Simulation summary

- SnNbS4 [P3m1], Al substituting for Nb, 1 in 4: DFT-LDA average DOS within approximately ±0.4 eV of the Fermi level 0.239 states/eV per atom